Task: estimate the transition-state theory on rev-vdW-DF2//r2SCAN+rVV10 result for the reaction [C6H5S]* + MoCl5 → Cl* + [C6H5S]MoCl4 at a full inhibitor layer of benzenethiol (bound by PhSH + NH2* → C6H5S* + NH3; 3.4 per nm²) on non-crystalline Si3N4 with 4.3 surface NH2 and 4.3 surface NH per square nanometer (supercell area 1.16 nm², p_gas = 10 Pa) (remark: not checked against measurements; from a constrained structure, not a true saddle; its edge-sharing tetrahedra may be unusually reactive; one patch of a glass that a learned potential made; the slab has a lower form; with estimated vibrations).
Answer: log10 of the site-normalised net rate (s⁻¹) at 250 °C, parallel reactions not considered -10.2, log10 of the site-normalised net rate (s⁻¹) at 400 °C, parallel reactions not considered -8.4 and log10 of the site-normalised net rate (s⁻¹) at 550 °C, parallel reactions not considered -7.2

Task: estimate the transition-state theory on HSE06-D3(BJ)//r2SCAN+rVV10 result for the reaction O-H* + AlMe2(OiPr) → O-AlMe2* + iPrOH (AlMe2(OiPr) = isopropoxodimethylaluminium) at a full inhibitor layer of aniline (bound by aniline + OH* → C6H6N* + H2O; 4.5 per nm²) on amorphous Al2O3 surface bearing 7.2 OH groups per nm² (supercell area 1.11 nm², p_gas = 10 Pa) (remark: not checked against measurements; a higher saddle may lie on the way; one patch of a glass that a learned potential made; the slab has a lower form; with estimated vibrations).
Answer: log10 of the site-normalised net rate (s⁻¹) at 150 °C, parallel reactions not considered -31.1, log10 of the site-normalised net rate (s⁻¹) at 250 °C, parallel reactions not considered -25.7 and log10 of the site-normalised net rate (s⁻¹) at 350 °C, parallel reactions not considered -22.0

Task: estimate the transition-state theory on optB88-vdW//r2SCAN+rVV10 result for the reaction O-H* + HfCp(NMe2)3 → O-Hf(C5H5)(NMe2)2* + HNMe2 (HfCp(NMe2)3 = (cyclopentadienyl)tris(dimethylamido)hafnium) at a full inhibitor layer of 2,2,6,6-tetramethyl-3,5-heptanedione (enol) (bound by Hthd + OH* → C11H19O2* + H2O; 1.4 per nm²), less one molecule per cell, on amorphous SiO2 surface bearing 4.1 OH groups per nm² (supercell area 1.45 nm², p_gas = 10 Pa) (remark: not checked against measurements; from a constrained structure, not a true saddle; one patch of a glass that a learned potential made; the slab has a lower form; with estimated vibrations).
Answer: log10 of the site-normalised net rate (s⁻¹) at 150 °C, parallel reactions not considered 4.1, log10 of the site-normalised net rate (s⁻¹) at 250 °C, parallel reactions not considered 4.1 and log10 of the site-normalised net rate (s⁻¹) at 350 °C, parallel reactions not considered 3.8

Q: What does transition-state theory on optB88-vdW//r2SCAN+rVV10 give for the reaction [C8H20NSi]* + HfCp(NMe2)3 → NMe2* + [C8H20NSi]Hf(C5H5)(NMe2)2* (HfCp(NMe2)3 = (cyclopentadienyl)tris(dimethylamido)hafnium) at a full inhibitor layer of butyl(dimethylamino)dimethylsilane (bound by SiMe2(nBu)(NMe2) → SiC8H20N* + ½ H2; 2.0 per nm²) on W (110), bare (supercell area 1.48 nm², p_gas = 10 Pa) (remark: not checked against measurements; a structure isn't fully relaxed; from a constrained structure, not a true saddle; the final products' energy is unknown; with estimated vibrations)?
A: The log10 of the site-normalised net rate (s⁻¹) at 150 °C, parallel reactions not considered is -50.4, the log10 of the site-normalised net rate (s⁻¹) at 250 °C, parallel reactions not considered is -42.1 and the log10 of the site-normalised net rate (s⁻¹) at 350 °C, parallel reactions not considered is -36.5.

Q: What does transition-state theory on optB88-vdW//r2SCAN+rVV10 give for the reaction AlEt3 → AlEt2* + Et* (AlEt3 = triethylaluminium) at a full inhibitor layer of (dimethylamino)trimethylsilane (bound by SiMe3(NMe2) → SiC5H14N* + ½ H2; 1.9 per nm²) on Ru (0001), bare (supercell area 1.57 nm², p_gas = 10 Pa) (remark: not checked against measurements; from a constrained structure, not a true saddle; the inhibitors move aside, over an unknown barrier; the product can fall back, so it assumes a further step that takes 1 s; the top may be a constrained point on the way into the layer; with estimated vibrations)?
A: The log10 of the site-normalised net rate (s⁻¹) at 150 °C, parallel reactions not considered is -1.2, the log10 of the site-normalised net rate (s⁻¹) at 250 °C, parallel reactions not considered is -3.8 and the log10 of the site-normalised net rate (s⁻¹) at 350 °C, parallel reactions not considered is -5.7.